DFT results

| Formula | System | Method | Remark | Result |
|---|---|---|---|---|
| (101)-oriented α-cristobalite SiO₂ with a single-silanol surface concentration of 4.9 × 10¹⁴ cm⁻² | C atom (in a molecule with no bond to the surface; bonded to O and 2 C; one of 2 alike) of intact adsorbed acetylacetone (enol), adsorption density 0.61 nm⁻² | PBEsol ΔSCF on r²SCAN+rVV10 geometries | not checked against measurements | ΔBE of C 1s with respect to C bonded to O and 2 C in isolated acetylacetone (C-O 1.25 Å, C-C 1.43 to 1.50 Å) 0.26 eV |
| chlorinated HfO₂(1̄11) (monoclinic) with 2.3 terminal Cl and 6.9 bridging Cl per square nanometre | one impact of a neutral 50 eV Ar atom, incident along the normal, aimed at a point 0.1 Å from the middle of the widest gap between the top atoms, trajectory axis 0.14 Å from O sitting 0.6 Å below the top and 1.89 Å from Hf sitting 0.1 Å below the top, slab temperature 0 K | RPBE on r²SCAN geometries | not checked against measurements; the slab is thin for this impact; one trajectory, not a mean | permanent energy change from the Ar impact (relaxed slab with the Ar and any ejected species at rest, vs. untouched slab and free projectile) 6.25 eV |